r²SCAN gives a Ga atom (bonded to 5 O; 3.50 Å from the defect) at an O vacancy holding one H (charge +1; as H on metal; the missing O was bonded to 1 In, 2 Ga and 1 Zn; nearest metals Ga at 1.8 Å, Zn at 2.1 Å, Ga at 2.3 Å, In at 2.4 Å and Ga at 3.5 Å) in amorphous indium gallium zinc oxide with an atomic ratio of In:Ga:Zn = 1:4:1 (remark: such values missed their lab check; a learned potential made the glass) a ⁷¹Ga quadrupolar coupling constant C_Q of 23.7 MHz and an asymmetry ηQ of the quadrupole coupling tensor of 0.33.
r²SCAN gives diffusion of the pair of substitutional Mg and a vacancy on Si sites along the (211) twin boundary in C11b MoSi2 (remark: not checked against measurements) a migration energy barrier in the [1-20] direction of 2.05 eV, a migration energy barrier in the [21-5] direction of 2.05 eV and a lowest activation energy for migration along the boundary minus that in the bulk of 1.19 eV.
r2SCAN on r2SCAN+rVV10 geometries predicts that a C atom (in C4H12NO3Si; bonded to 3 H and O) of the adsorbed product of the step O-SiMe2(NMe2)* + O3 → O-SiMe(NMe2)(OOOMe)* (earlier: SiMe2(NMe2)2 binds at O-H and loses NMe2 as HNMe2) on α-cristobalite SiO2(101) with 4.9 single silanols per nm² (coverage 0.61 per nm²) (remark: the product may have lower forms) has a ground-state q_Bader(C) of 0.42 e, a net Bader charge of the core-ionized carbon atom, core-hole charge included of -0.64 e and an adsorbate's uptake of Bader electrons in response to core ionisation (overstates the charge transfer) of 0.05.
r2SCAN ΔSCF on r2SCAN+rVV10 geometries predicts that a Si atom (bonded to H and 3 N, and to N of the surface) of intact adsorbed SiH(NMe2)3 on clean c-TaN(100) with a distorted structure (coverage = 0.65/nm2) (remark: its lab check passed, but had no case like this; the thin slab distorts; the surface is metastable, as it has a lower form; the slab is probably too thin, so it may be 0.4 eV off) has a Si 2p3/2 binding energy (referenced to the Fermi level, calibrated to one measured line) of 101.95 eV.
r2SCAN+rVV10//rev-vdW-DF2 predicts that CO dissociation to C* + O* on Al/Co-terminated CoAl(110) at 6.6 CO nm⁻² precoverage (slab cell with a surface area of 0.91 nm²) (remark: the same calculation in rev-vdW-DF2 missed its lab check on clean surfaces' barriers; the layer rearranges into a higher form than its reference, and a lower one may exist; the energy of spin polarization is rev-vdW-DF2's; the slab's lower magnetic state isn't used) has a reverse activation energy relative to the separately adsorbed products of 2.03 eV.
HSE06-D3(BJ)//r2SCAN+rVV10 predicts that the reaction O-H* + AlMe3 → O-AlMe2* + CH4 (first ligand exchange) on hydroxylated monoclinic HfO2(-111) with 2.3 singly coordinated (terminal) OH, 2.3 bridging OH and 2.3 H2O per nm² (in-plane supercell area 1.31 nm²) (remark: not checked against measurements; other bonds change too) has a binding energy before reaction (negative if bound) of -1.69 eV.
DLPNO-CCSD(T)/CBS//B3LYP-D4 plus ωB97M-V/SMD solvation predicts that aqueous Si–Si bond cleavage in SiHF2-SiH3 (a cluster model of silicon) by H2O with the assistance of NH3 (extra explicit waters: 3, etchant: 1 M, mechanism: associative) (remark: this method missed its lab check; the change with temperature is unreliable) has a log10 k (Eyring, per bond, k in s⁻¹, 80 °C, 1 M etchant) of 4.7.
r²SCAN predicts that an O atom (bonded to 2 In and 1 Ga; 2.74 Å from the defect) at interstitial H (charge -1; as H on metal; nearest metals Ga at 1.7 Å, In at 1.8 Å, Ga at 2.7 Å, In at 3.1 Å and Ga at 3.3 Å) in amorphous In-Ga oxide (In:Ga = 1:1) (remark: such values missed their lab check; a learned potential made the glass; usually not the lowest form at this charge; includes a lasting rearrangement of the glass) has a ¹⁷O NMR quadrupolar coupling parameter C_Q of 5.35 MHz and an asymmetry ηQ of the quadrupole coupling tensor of 0.37.
collision-limit rate theory on r2SCAN-D4//ωB97X-D3(BJ) predicts that SnCl2(g) + (CH3)3CNH2(g) → Sn((CH3)3CNH)Cl(g) + HCl(g) (remark: the same calculation in ωB97M-V missed its lab check on rates; no saddle was found, and the real rate may be far lower) has an upper limit to log₁₀ k at 100 °C (high-pressure limit, k in cm³ molecule⁻¹ s⁻¹) of -21.2, an upper limit to log₁₀ k at 200 °C (high-pressure limit, k in cm³ molecule⁻¹ s⁻¹) of -19.1, an upper limit to log₁₀ k at 300 °C (high-pressure limit, k in cm³ molecule⁻¹ s⁻¹) of -17.7 and an upper limit to log₁₀ k at 400 °C (high-pressure limit, k in cm³ molecule⁻¹ s⁻¹) of -16.7.
ωB97X-D3(BJ) gives the product complex of the gas-phase ligand exchange Ir(Me-amd)(CO)2 + AlH3 → IrH(CO)2 + AlH2(Me-amd) (singlet; Me-amd: N,N'-dimethylacetamidinate) an entropy change from the isolated reactants at 298 K and 1 bar of -166.6 J/(mol K), a d(Ir–Al) of the additional bond between the reactants of 2.45 Å, a Mayer bond index of the additional Ir–Al bond joining the two reactants of 0.74 and a Hirshfeld partial charge summed over the first reactant's atoms of 0.16 e.
RPBE//rev-vdW-DF2 gives the H2 adsorbate on the RhAl(110) slab with mixed Al–Rh termination and a pre-existing I adlayer of 4.9 atoms/nm² (slab cell with a surface area of 1.01 nm²) (remark: a rough estimate, and no saddle) a molecular penetration barrier of the covering layer, gas-phase reference of 0.68 eV.
optB88-vdW//rev-vdW-DF2 gives the reaction SiH2Cl2* → SiHCl2* + H* on Si-terminated TaSi2(10-12) precovered with 17.7 Ta per nm² (1.53 nm² cell) (remark: the same calculation in rev-vdW-DF2 missed its lab check on clean surfaces' barriers; the layer has a lower arrangement that the search missed; the barrier may be far too high, as the path may not begin at the reactant's lowest pose; the saddle is mainly another motion than the bond's breaking; the clean surface's value is doubtful; further bonds break past the saddle; it binds differently on the clean surface) a ΔΔE_TS (covered − clean, each vs. gas phase) of -0.14 eV.
transition-state theory on RPBE with r2SCAN+rVV10's prefactor predicts that a single chromium atom on the (100) face of silver (remark: the same calculation in r2SCAN+rVV10 missed its lab check on barriers; the prefactor is assumed, and may be tenfold off) has an exchange rate per path with a surface atom at 25 °C of 250000 s⁻¹, an exchange rate per path with a surface atom at 100 °C of 6.8e+06 s⁻¹, an exchange rate per path with a surface atom at 250 °C of 2.9e+08 s⁻¹ and an exchange rate per path with a surface atom at 400 °C of 2.4e+09 s⁻¹.
r2SCAN+rVV10 predicts that the band of the bend of CH bonded to two C and W (the 5th highest in wavenumber of 7 such; one mode per cell) at the reacting site after the step aniline → NHPh* + H* (aniline dissociates at a bond to H) on bare tungsten (110) substrate (1.1 nm² per periodic cell) (remark: such values missed their lab check in r2SCAN+rVV10; the product may have lower forms) has a harmonic wavenumber of 822 cm^-1.
optB88-vdW//rev-vdW-DF2 gives Si3H8 on Si-terminated Mo3Si(110) with 7.4 Br atoms per nm² preadsorbed (slab cell with a surface area of 1.35 nm²) (remark: the same calculation in rev-vdW-DF2 missed its lab check on clean surfaces; it may split as it lands; it binds differently on the clean surface) an E_ads − E_ads(clean surface), positive if weaker of 1.42 eV.
optB88-vdW//rev-vdW-DF2 predicts that the reaction Hf(N(CH3)2)2(NH2)(Cp)* → Hf(N(CH3)2)2(Cp)* + NH2* on Hf/N-terminated HfN(100) (remark: this method puts whole depositions too far uphill) has a reaction energy relative to isolated adsorbed species, without coadsorbate interactions of 0.23 eV.
transition-state theory on r2SCAN+rVV10 gives a single Hf adatom at a close-packed step of Mo(110) (remark: this method missed its lab check on barriers; the program warned about an electronic state; the slab's magnetism may be an artefact; the prefactor is assumed, and may be tenfold off) a push-out rate per path for descending the step at 25 °C of 5.4e-05 s⁻¹, a push-out rate per path for descending the step at 100 °C of 0.10 s⁻¹, a push-out rate per path for descending the step at 250 °C of 590 s⁻¹ and a push-out rate per path for descending the step at 400 °C of 70000 s⁻¹.
rev-vdW-DF2//r2SCAN+rVV10 predicts that the ligand transfer F* + AlCl2(CH3) → Cl* + AlFCl(CH3), which hands Cl to a top La atom (originally bonded to 9 F) on LaF3(0001) (1.33 nm² cell) (remark: not checked against measurements; other bonds change too) has a ΔE_rxn (separated reactants → separated products) of -0.31 eV, an energy of the adsorbed product state with respect to the separated reactants of -2.41 eV and an E_des of the gaseous product of 2.10 eV.
PBE0-D3(BJ) on r2SCAN+rVV10 geometries predicts that the reaction Si-C + HCl → Si-Cl + H-C of one molecule with one Si-C bond in amorphous Si40C44H60 (SiC:H, [H] = 42 at.%) (single typical site, bond length 1.95 Å, target Si coordination: 1 H and 3 C, leaving C coordination: 4 Si, angles to the bond at C: 108°, 109°, 110°) (remark: the same calculation in r2SCAN+rVV10 missed its lab check on reaction energies; the glass is a bond-switching model) has a reaction energy relative to the gas-phase molecule and the pristine glass (negative = exothermic) of -0.30 eV.
LAK on r2SCAN geometries predicts that Ga-doped InAs (F-43m, 2.8×10²⁰ cm⁻³, 1.56% of In sites substituted) (periodic dopant array, charge state q = 0, cell fixed to the undoped r2SCAN+rVV10 lattice, no SOC) (remark: the same calculation in HSE06 missed its lab check) has a calculated Eg(doped) − Eg(undoped), taken between host-like band edges of -0.016 eV.
r2SCAN+rVV10 predicts that fluorinated anatase TiO2(101), with 5.2 terminal F and 5.2 bridging F per nm², after replacing 1.7 O per nm² by 2 F each (1.16 nm² cell) (remark: a rebuilt layer, which a real surface needn't reach; from a provisional projection) has a mean ICOHP prior to modification of the retained back-bonds to F and O neighbours, for surface Ti later bound to 1 newly introduced F of -3.98 eV and a post-modification mean ICOHP of intact back-bonds to F and O at surface Ti sites with 1 added F of -4.17 eV.
binary-encounter-Bethe (BEB) theory on Hartree-Fock orbitals with an ωB97M-V threshold predicts that gaseous AsHPh (name: hydrido(phenyl)arsenic) (remark: this method missed its lab check) has a maximum total electron ionization cross section σ_max of 16.5 Å².
harmonic transition-state theory on r2SCAN+rVV10//rev-vdW-DF2 predicts that the reaction AlH2(N(CH3)2)* → AlH2* + N(CH3)2* on Al/Cu-terminated θ-CuAl2(101) (remark: the same calculation in rev-vdW-DF2 missed its lab check on barriers) has a base-10 logarithm of the forward reaction rate constant in s⁻¹ at 200 °C of 5.5, a base-10 logarithm of the forward reaction rate constant in s⁻¹ at 300 °C of 6.9, a base-10 logarithm of the forward reaction rate constant in s⁻¹ at 400 °C of 7.9, a common logarithm of the rate constant of the back reaction in s⁻¹ per site, at 300 °C and unit coverages of 9.5 and a log10 of the reactive sticking coefficient at 300 °C of 0.0.
r²SCAN gives fluorine diffusing along a symmetric Σ3 (112)[1-10] tilt boundary in FCC rhodium (remark: this method missed its lab check) a migration energy of the substitutional fluorine–rhodium vacancy complex along [1-10] of 1.21 eV, a migration energy of the substitutional fluorine–rhodium vacancy complex along [11-1] of 1.44 eV, an interstitial F migration energy along [1-10] of 0.50 eV and an interstitial F migration energy along [11-1] of 2.05 eV.
r²SCAN gives an O atom (bonded to 4 In; 3.20 Å from the defect) at an O vacancy holding one H (charge +1; as H on metal; the missing O was bonded to 4 In; nearest metals In at 2.0 Å, In at 2.1 Å, In at 2.2 Å, In at 2.9 Å and In at 3.5 Å) in In2O3 in the amorphous phase (remark: such values missed their lab check; a learned potential made the glass) a ¹⁷O NMR quadrupolar coupling parameter C_Q of 2.90 MHz and an asymmetry ηQ of the quadrupole coupling tensor of 0.33.
PBEsol ΔSCF on r2SCAN+rVV10 geometries predicts that a surface Al atom (bonded to F and 4 O, and to N of the adsorbate; 1.7 Å below the adsorbate-free surface's top heavy atom) beside intact adsorbed SiMe2(NMe2)2 on amorphous Al2O3 with 7.2 F per nm² (coverage 0.90 per nm²) (remark: its lab check passed, but had no case like this; one small patch, and a learned potential made the glass; the surface is metastable, as it has a lower form; its calibration, in a metal, may not carry over) has an Al 2p3/2 core ionization energy (relative to the vacuum level of the surface with no adsorbate, calibrated using one experimental peak) of 81.43 eV.
HSE predicts that Ga on As's site in zinc-blende GaAs (F-43m) (in its lowest form at each charge) (remark: the spin is unsure; it may have changed its form) has a ΔEf at -2% biaxial strain in the (001) plane, lowest-energy defect orientation, q = 0 of -58 meV.
r²SCAN gives the As-substituted Si dangling bond with N_2O back-bonds near the Si4O5N2/Si(001) interface (4.1 Å from interface 1 on the amorphous Si4O5N2 side) (remark: one site in one model; not checked against measurements) a passivation reaction energy (negative if exothermic) exchanging atoms with grey As and Si (Fermi level at mid-gap of Si) of 2.56 eV.
rev-vdW-DF2//r2SCAN+rVV10 gives NO at the clean hexagonal La2O3(0001) surface (molecular adsorption, coverage 0.83 nm⁻²) (remark: not checked against measurements) an electronic adsorption energy ΔE_ads, exothermic negative of -0.37 eV.
r2SCAN ΔSCF on r2SCAN+rVV10 geometries gives an F atom (bonded to C; accepting an H bond from O; one of 3 alike) of intact adsorbed hexafluorobutadiene on OH-terminated m-ZrO2(-111) (4.5 bridging OH nm⁻²) (coverage = 0.75/nm2) (remark: not checked against measurements) a F 1s initial-state CLS relative to the F bonded to C in the free C4F6 molecule, mean of 3 such atoms of -0.96 eV.
HISS + transition-state theory with r2SCAN prefactors gives H_i defect in amorphous In-Sn oxide, cation ratio In:Sn = 5:1 (simulation cell of 155 atoms, sample ID 5) (remark: a learned potential made the glass; the activation energy is too high, to judge by measurements on In-Ga-Zn oxides) an activation energy of the defect's diffusivity at charge +1, 100 to 400 °C of 1.33 eV and a common logarithm of the pre-exponential diffusion constant D₀ in cm² s⁻¹, charge state +1, 100 to 400 °C of -1.3.
HISS predicts that an O dangling bond (backed by one Ge) with F in place of the O near the interface of GeO2 on Ge(001) (model 2) (4.3 Å into the amorphous GeO2 from interface 2) (remark: one site in one model; not checked against measurements) has a ΔE of passivation with F2 and O2 molecular references at EF = E_midgap(Ge), negative = exothermic of -2.48 eV.